First-principles data

compound, symmetry, case, functional, remark, result
Ru(tmm)(CO)3* → Ru(CO)3* + tmm* on Ru(10-15) precovered with 8.9 O per nm², -, "1.69 nm² cell, tmm: trimethylenemethane", harmonic transition-state theory on RPBE//rev-vdW-DF2, "the layer has a lower arrangement that the search missed; the layer rearranges into a higher form than its reference, and a lower one may exist; the search may have missed a lower arrangement of the layer; may be too fast, as any rise to the separated fragments isn't counted", "log10 of the reaction probability per collision from the gas (300 °C, if the layer doesn't block it) -13.4"
"bare tetragonal SrTiO3(001), SrO-ended", -, "ordered monolayer of the phosphonic acid C10H6F17O3P (R-PO(OH)2 → RPO3H* + H*, R = 1H,1H,2H,2H-perfluorodecyl, H* on a surface anion), 3.3 molecules per nm², 1 per cell", rev-vdW-DF2, "this kind of calculation missed its lab check; such changes were mostly too negative; protons moved, so the layer isn't quite the equation's product; includes a rearrangement of the surface", "change in work function on coating (the step in the vacuum level, with no band bending) 3.02 eV"
clean (10-10) surface of AlN, -, "surface N atom (bonded to 3 Al, and to C of the adsorbate; level with the adsorbate-free surface's top heavy atom) beside intact adsorbed hexafluorobutadiene, at a coverage of 1.08/nm²", HSE06 ΔSCF on r2SCAN+rVV10 geometries, "its lab check passed, but had no case like this; at best metastable, as a reacted form is lower", "core-level N 1s binding energy (from the vacuum level of the adsorbate-free surface, calibrated to one measured line) 402.54 eV; core-level N 1s binding-energy shift (relative to the substrate's own line) 1.42 eV"
hexagonal zirconium (Zr), No. 194, "substitutional V on the Zr site at a prismatic ⟨a⟩ edge dislocation, slip vector 1/3⟨11-20⟩, slip plane (1-100), dislocation line parallel to [0001], linear defect density 1 per 10.2 Å", r2SCAN on PBEsol geometries, this method missed its lab check in other metals, binding energy to the dislocation (positive if they attract) 0.70 eV
sinoite (disilicon dinitride oxide), -, "substitutional Cr impurity at the Si site (Cr(Si)), charge -1, spin 3/2, about C1 symmetry, nucleus: Si with 1 O at 1.63 Å and 3 N at 1.68 to 1.74 Å, 3.17 Å from the atom with the most spin", r2SCAN on HSE06 geometries, the isotropic part lacks core polarization, isotropic ²⁹Si hyperfine coupling a -11.2 MHz; axial ²⁹Si hyperfine coupling b (A∥ = a + 2b) -0.80 MHz
surface reaction Si3H8* → SiH3SiH2* + SiH3* over Si-terminated tetragonal MoSi2(112) pre-covered by 5.6 I atoms per square nanometre, -, A = 1.24 nm², RPBE//rev-vdW-DF2, "not checked against measurements; the surface itself rearranges; the layer rearranges into a higher form than its reference, and a lower one may exist; the search may have missed a lower arrangement of the layer", reaction energy (each species adsorbed separately) 1.33 eV
single Cr adatom at a densely packed step edge of Ag(100), -, -, RPBE, the same calculation in r2SCAN+rVV10 missed its lab check on metal adatoms, "adsorption energy at the step's foot, from the free atom (negative if bound) -1.894 eV"
centrosymmetric orthorhombic (Pbcn) HfO2 with La dopants on 6.25% of the metal sites and dopant-compensating vacancies on 1.56% of the O sites, -, "coherent with the (001) plane of the polar phase at -3% biaxial strain, in its own most stable orientation, one SQS supercell (Hf30La2O63)", r2SCAN+rVV10, not checked against measurements, calculated band gap (counting any defect levels) 3.81 eV